DFT results

crystal & symmetry & method & result \\
\hline
W2NbRbO9 & Cmm2 & hybrid DFT (HSE06) & theoretical minimum direct band gap 4.01 eV \\
TiK2SeS2 & C2/c & hybrid DFT (HSE06) & theoretical minimum direct band gap 2.25 eV; bandgap calculated with spin–orbit coupling (SOC) 2.05 eV \\
Mg4CdTe5 & I-4m2 & HSE06+D3 & theoretical minimum direct band gap 3.01 eV; bandgap calculated with spin–orbit coupling (SOC) 2.73 eV; D_calc 4.36 g/cm3; E_compound − E_competing phases 56 meV atom⁻¹ \\
AlInS3 & P6_1 & hybrid DFT (HSE06) & theoretical minimum direct band gap 3.56 eV; D_calc 3.29 g/cm3; E_compound − E_competing phases -16 meV atom⁻¹ \\